With r²SCAN+rVV10, we obtain for a (001)-oriented surface of PoTeSe [P2_1/m] an ionisation energy of 5.2 eV.

Calculations on the (01-12) surface of α-Al2O3 [R-3c] with r2SCAN yield an ionisation energy of 6.5 eV.

With r2SCAN, we obtain for a (011)-oriented surface of K3AsTeS3 [Pnma] an ionisation energy of 5.3 eV.

Calculations on a (11-20)-oriented surface of LiNbO3-type nickel titanium trioxide with r²SCAN+U yield an ionisation energy of 6.8 eV.

With r2SCAN, we obtain for the (100) surface of LuBiMn2Si2O10 [C2] an ionisation energy of 6.0 eV.

With r²SCAN+rVV10, we obtain for a (211)-oriented surface of CoBr2 (cobaltous bromide) [Pnnm] an ionisation energy of 6.5 eV.

Calculations on a (110)-oriented surface of CsCl-type caesium iodide [Pm-3m] with r2SCAN yield an ionisation energy of 5.2 eV. In the lab, CsI (Pm-3m) shows an ionisation energy of 6.45 eV (photoelectric threshold).

With r2SCAN, we obtain for the (10-11) surface of Ba3Sb2O8 [R-3m] an ionisation energy of 4.8 eV.